## gas-phase reaction ZrCl3(NEtMe) → ZrHCl3 + MeN=CHMe
r²SCAN-D4//PBE0-D3(BJ) results
remark: not checked against measurements
enthalpy change of the reaction at 298 K: 220.6 kJ/mol